formula; space group; case; functional; remark; result
wet-etch step in which aqueous F⁻ breaks the Si-Cl bond of Si(SiH3)3-Cl (a model cluster for silicon previously etched with a halogen); -; extra explicit waters: 2, etchant: 1 M, mechanism: associative; PBE0-D3(BJ)/SMD//B3LYP-D4; "this method missed its lab check; rough, as its top isn't a saddle"; "maximum Gibbs energy rise from the reactants or any minimum to a later transition state at 25 °C 41.0 kJ mol⁻¹; base-10 logarithm of the per-bond Eyring rate in s⁻¹ at 25 °C and an etchant concentration of 1 mol L⁻¹ 5.6"
a free-standing (010) film of 5 cation layers cut from polar orthorhombic (Pca21) HfO2; -; polar axis c, bare; HSE06 on r2SCAN+rVV10 geometries; "not checked against measurements; it may have no barrier to the lower form; only metastable; the k-mesh can miss a band edge"; "EEA from the bulk CB edge on the high-vacuum-level side of the film 2.41 eV; Eea relative to the bulk conduction-band edge (face with the lower vacuum energy) 2.34 eV"
HCl adsorbed on AlN(0001) with OH on 3/4 of the top Al atoms and H2O on the remaining 1/4; -; coverage 1.00 per nm², reacted: split into Cl (unbound) and H (on O), 1 Cl-H bond opened; RPBE-D3//r2SCAN+rVV10; "not checked against measurements; the slab has an unscreened polarization field; the surface is metastable, as it has a lower form; other products may be lower"; reactive adsorption energy relative to the gas-phase molecule (negative = exothermic) -0.76 eV
alpha-Al2O3; R-3c; vacancy on O's site, charge +2, no free-carrier scattering, 1e20 defects/cm³; PBEsol (partly with r2SCAN force constants) + T-matrix and Boltzmann transport; "the same calculation in r2SCAN missed its lab check on dopants that give free carriers; the defect's scattering is probably a little low; a lower structure may have been missed; this charge state may not be the stable one"; "300 K lattice thermal conductivity k⊥c 30.1 W/mK; c-axis lattice thermal conductivity κL at 300 K 30.2 W/mK"
gaseous SiHEt3; -; name: triethylsilane; binary-encounter-Bethe (BEB) theory on Hartree-Fock orbitals with an ωB97M-V threshold; not checked against measurements; "maximum total electron-impact ionization cross section 20.4 Å²; incident electron energy at maximum ionization cross section 72 eV"
gaseous InMe3(PH3); -; name: trimethyl(phosphine)indium; binary-encounter-Bethe (BEB) theory on Hartree-Fock orbitals with an ωB97M-V threshold; not checked against measurements; "⟨σ_ion v⟩ for Maxwellian electrons at kT_e = 2 eV 7.4e-16 m³/s; ⟨σ_ion v⟩ for Maxwellian electrons at kT_e = 3 eV 5e-15 m³/s; ⟨σ_ion v⟩ for Maxwellian electrons at kT_e = 5 eV 2.9e-14 m³/s; ⟨σ_ion v⟩ for Maxwellian electrons at kT_e = 10 eV 1.4e-13 m³/s"
4H-carborundum; -; nitrogen interstitial (N_i), N↑ − N↓ equivalent to 1 μB at q = 0 and 0 μB at q = -1, higher-lying local minimum at q = -1; DFT (r2SCAN); "from an extrapolated curve; such barriers missed their lab check, and real ones can be far lower"; hole capture barrier Eb (classical, CCD, initial charge state q = -1) 0.45 eV
hydroxylated wurtzite ZnO(0001), with 5.6 bridging OH per nm²; -; "surface Zn atom (bonded to 3 O, and to O of the adsorbate; 1.3 Å below the adsorbate-free surface's top heavy atom; Zn-O 1.96 to 1.98 Å, Zn-adsorbate O 2.06 Å) beside intact adsorbed acetic acid, coverage 0.92 per nm²"; r2SCAN ΔSCF on r2SCAN+rVV10 geometries; "the slab has an unscreened polarization field; at best metastable, as a reacted form is lower; a bond of the surface opens"; Zn 2p3/2 final-state shift vs. the substrate line 0.23 eV
amorphous InGaZnO4 of low density (5.24 g/cm³); -; "O atom (bonded to 1 Ga and 2 Zn; to 1 In, 1 Ga and 2 Zn without the defect; 2.40 Å from the defect) at an O vacancy (charge +2; the missing O was bonded to 2 Ga and 1 Zn; nearest metals Ga at 2.2 Å, Zn at 2.3 Å, Ga at 2.6 Å, Zn at 3.0 Å and Ga at 3.3 Å)"; LAK on r2SCAN geometries; "such values missed their lab check; a learned potential made the glass; the structure isn't a minimum in HSE06; includes a lasting rearrangement of the glass"; C_Q(¹⁷O) 5.18 MHz
polar orthorhombic (Pca21) Hf0.5Zr0.5O2 with Al on 6.25% of the cation sites and W on 3.12% of the cation sites; -; stress-free, one quasi-random Zr15Hf14Al2WO64 cell, single domain, axis 1 the long one and 3 along the polarization as counted from fluorite; DFT (PBEsol); not checked against measurements; "33 component of the piezoelectric stress tensor e -1.78 C m⁻²; 31 component of the piezoelectric stress tensor e -2.47 C m⁻²; 32 component of the piezoelectric stress tensor e -1.87 C m⁻²; 15 component of the piezoelectric stress tensor e -0.43 C m⁻²; 24 component of the piezoelectric stress tensor e 0.78 C m⁻²"
CH3CNC adsorbed on δ-Ni2Si(100) (b < a < c setting) with Ni termination; -; -; rev-vdW-DF2; -; "sum of net atomic Bader charges over the adsorbate -1.34 e; adsorption-induced work function change at a coverage of one adsorbate per 1.05 nm² -0.16 eV; highest harmonic wavenumber of the adsorbate 3024 cm-1"
OH-terminated amorphous SiO2 (4.1 OH nm⁻²); -; "reaction O-[C6H15Si]* + Hf(NMe2)4 → O-Hf(NMe2)3* + [C6H15Si]NMe2 (Hf(NMe2)4 = tetrakis(dimethylamido)hafnium) at a full inhibitor layer of butyl(dimethylamino)dimethylsilane (bound by SiMe2(nBu)(NMe2) + H* → SiC6H15* + C2H7N; 2.1 per nm²), surface cell area 1.45 nm², p = 10 Pa"; transition-state theory on HSE06-D3(BJ)//r2SCAN+rVV10; "not checked against measurements; from a constrained structure, not a true saddle; one patch of a glass that a learned potential made; the slab has a lower form; the true top may be higher; with estimated vibrations"; log k (base 10, k in s⁻¹) for the surface reaction from the adsorbed state at 250 °C -9.8
bare hexagonal La2O3(0001); -; reaction La(HCOO)3* + 3 H* (on O) → La vacancy holding 3 H + La(HCOO)3(g) at a top La atom (originally bonded to 6 O), 1.20 nm² cell; r2SCAN+rVV10; not checked against measurements; etch product desorption energy 4.99 eV
amorphous In-Ga-Zn-O (In:Ga:Zn = 10:1:1); -; In atom (bonded to 6 O at 2.09 to 2.29 Å), pristine structure from quench run 1; HSE06 on r2SCAN geometries; "such values missed their lab check, which had only other elements; a learned potential made the glass"; C_Q (e²qQ/h) of ¹¹⁵In 230 MHz
one V adatom on unsupported graphene with a tri-vacancy; -; -; r2SCAN+rVV10; "not checked against measurements; the atom falls into the opening, which then holds it; leaving the opening costs more"; Eb for penetration through the sheet, from the landing site 0.00 eV
a-SiCN:H (39 at.% H, Si36N22C28H54); -; one He atom, at rest in the lowest-energy site of one cell, centered 2.68 Å from the nearest atom of the pristine glass, shortest contact He–H 2.68 Å; r2SCAN+rVV10; the glass is a bond-switching model; highest harmonic frequency from the guest-only partial Hessian 70 cm-1
gas-phase reaction Nb(NtBu)Cl3 → Nb(NtBu)Cl2 + Cl; -; -; a collision-limit estimate on CCSD(T)//PBE0-D3(BJ); not checked against measurements; "maximum possible log10 k∞ at 200 °C, k∞ in s⁻¹ -29.9; maximum possible log10 k∞ at 300 °C, k∞ in s⁻¹ -21.5; maximum possible log10 k∞ at 400 °C, k∞ in s⁻¹ -15.5"
rutile TiO2 supercell (8 formula units) containing 1 interstitial H plus 1 Lu substituting for Ti; -; most stable ordering identified (P1), optimized at zero stress, undistorted rutile axes labeled so that a ≤ b; DFT-LDA; not checked against measurements; "a-axis length 4.535 Å; unit-cell dimension b 4.693 Å; c 2.981 Å; volume per formula unit 31.70 Å3; maximum lattice angle deviation from 90° 2.0 °"
clean In2O3(111), bixbyite (D5_3) structure; -; reaction In* + ZrCl4(g) → [1 Zr in In's place, with 1 Cl adsorbed]* + InCl3(g) at a top In atom (originally bonded to 5 O), A = 1.78 nm² per surface cell; RPBE//r2SCAN+rVV10; not checked against measurements; conversion reaction energy -1.64 eV
CH3 adlayer on the Si-terminated Mo5Si3 (110) facet; -; lateral cell area: 1.01 nm²; r2SCAN+rVV10//rev-vdW-DF2; not checked against measurements; "average adsorption energy per adsorbate at a coverage of 1.0 nm⁻² (negative if bound) -2.26 eV; average adsorption energy per adsorbate at a coverage of 3.0 nm⁻² (negative if bound) -2.25 eV; average adsorption energy per adsorbate at a coverage of 6.0 nm⁻² (negative if bound) -2.23 eV; average adsorption energy per adsorbate at a coverage of 7.0 nm⁻² (negative if bound) -2.17 eV; average adsorption energy per adsorbate at a coverage of 9.0 nm⁻² (negative if bound) -2.05 eV; average adsorption energy per adsorbate at a coverage of 9.9 nm⁻² (negative if bound) -1.90 eV"
gas-phase reaction Al(CH3CH2CH2CH2)(CH3)2 → Al(C2H5)(CH3)2 + C2H4; -; -; transition-state theory on ωB97M(2)//PBE0-D3(BJ) with Lindemann falloff; the same calculation in ωB97M-V missed its lab check on main-group rates; common logarithm of the gas-phase rate coefficient in s⁻¹ at 300 °C, N2 pressure 100 Pa -2.6
bare C54-TiSi2(001); -; "reaction MoCl5 → MoCl5* (between the inhibitors) at a full inhibitor layer of butylphosphonic acid (bound by BuPO3H2 → PC4H10O3* + H*; 3.8 per nm²), 1.57 nm² cell, gas at 10 Pa"; transition-state theory on r2SCAN+rVV10; "not checked against measurements; each molecule is taken to wait as the bound ion; from a constrained structure, not a true saddle; the adsorbed precursor is ionized, so this holds only at about one per cell; the slab has a lower form; the top may be a constrained point on the way into the layer; with estimated vibrations"; "lg(A/s⁻¹) for the forward reaction of the adsorbed reactant, T = 400 °C 12.2; log k (base 10, k in s⁻¹) for the surface reaction from the adsorbed state at 400 °C 8.0"
Mo (110), bare; -; "reaction Mo(PhEt)2 → C16H19Mo* + H* (by C-H scission; Mo(PhEt)2 = bis(ethylbenzene)molybdenum) at a full inhibitor layer of aniline (bound by aniline → C6H6N* + ½ H2; 2.6 per nm²), surface cell area 1.54 nm², p = 10 Pa"; transition-state theory on r2SCAN+rVV10; "not checked against measurements; a spectator ligand has slipped on or left its metal; an unconfirmed saddle; other bonds change too; the inhibitors move aside, over an unknown barrier; with estimated vibrations"; log10 of the back-reaction rate constant in s⁻¹ at 250 °C -4.6
the reaction CCC(C)O* → CCO* + C2* on Ru(10-11); -; -; r2SCAN+rVV10//rev-vdW-DF2; the same calculation in rev-vdW-DF2 missed its lab check; activation energy (Ea) relative to the adsorbed reactant state 0.69 eV
OH/NH-terminated β-Si3N4(0001) (6.0 OH/nm², 6.0 NH/nm²); -; etch step (*N)2(*NH)Si(OH) + HF(g) → (*N)2(*NH)SiF + H2O(g) (HF replacing OH, with a neighbouring group of the surface as the proton's relay), 1.50 nm² slab model; HSE06-D3(BJ)//r2SCAN+rVV10; "r2SCAN+rVV10 missed its lab check on barriers; a higher saddle may lie on the way; the saddle covers only a later part of the step; the surface is metastable, as it has a lower form"; "barrier height ΔE‡ above the adsorbed pre-reaction complex 1.90 eV; transition-state energy relative to the separated reactants 1.38 eV"
amorphous In-Ga-Zn-O (In:Ga:Zn = 2:1:2); -; "O atom (bonded to 1 In, 1 Ga and 1 Zn; 3.25 Å from the defect) at interstitial H (charge +1; as a hydroxyl; nearest metals In at 2.6 Å, Zn at 2.7 Å, In at 2.7 Å, In at 2.7 Å and In at 2.8 Å)"; DFT (r2SCAN); "such values missed their lab check; a learned potential made the glass"; "C_Q(¹⁷O) -3.33 MHz; asymmetry parameter of the nuclear quadrupole interaction 0.53"
adsorbate-free AlAs(110); -; "reaction Zn(CH3)2(g) → ZnCH3* + CH3* (dissociative adsorption; ZnCH3 goes to the As atom and CH3 to the Al atom) at two bonded surface atoms (bare Al and bare As), lateral cell area of 1.36 nm²"; r2SCAN+rVV10; -; "d(Zn-As) of the new bond, product 2.33 Å; d(C-Al) of the new bond, product 1.96 Å"
[Ga(C2H3O3)(H2O)4]2+ in water; -; "octahedral, singlet, ligand bound by 1 alcohol OH and 1 carboxyl O, protonated at coordinated alcohol O; ligand, in any protonation state: glycolate"; ωB97M-V/SMD//B3LYP-D4 with no outer waters; -; "highest occupied molecular orbital (HOMO) energy -10.737 eV; lowest virtual orbital energy εL (possibly a diffuse state) 0.192 eV; continuum-model energy of solvation -1103.1 kJ mol⁻¹; total dipole moment (COM origin) 23.13 D"
aqueous conversion of [MoO2(OH)(H2O)3]⁺ (distorted octahedral, singlet) to [MoO2(OH)(H2O)2]⁺ (trigonal bipyramidal, singlet); -; water gained or lost referenced to the liquid; r2SCAN-D4/SMD//B3LYP-D4 with no outer waters; not checked against measurements; ΔG° at 25 °C 23.8 kJ mol⁻¹
gas-phase reaction ZrF4(NHMe2) → ZrF4 + HNMe2; -; -; a collision-limit estimate on ωB97M(2)//PBE0-D3(BJ); not checked against measurements; "maximum possible log10 k∞ at 200 °C, k∞ in s⁻¹ 5.7; maximum possible log10 k∞ at 300 °C, k∞ in s⁻¹ 7.8; maximum possible log10 k∞ at 400 °C, k∞ in s⁻¹ 9.3"
[GeF4]2- in aqueous media; -; disphenoidal geometry, multiplicity 1; ωB97M-V/SMD//B3LYP-D4 with no outer waters; -; "intrinsic atomic orbital (IAO) charge of the Ge atom 0.88 e; mean IAO ligand charge ⟨q(F)⟩ -0.72 e"
bare (111)-oriented rhodium surface; -; "surface Rh atom (bonded to 9 Rh, and to Ru of the adsorbate; level with the adsorbate-free surface's top heavy atom) beside the adsorbed product of the step Ru(dmbd)(CO)3 → Ru(dmbd)(CO)2* + CO* (dmbd = 2,3-dimethylbutadiene), adsorption density 1.01 nm⁻²"; PBEsol ΔSCF on r2SCAN+rVV10 geometries; "its lab check passed, but had no case like this; the product may have lower forms"; "binding energy Eb of the rhodium 3d5/2 level with respect to the Fermi energy after calibration to one experimental line 306.91 eV; Rh 3d5/2 binding energy shift relative to the substrate peak -0.30 eV"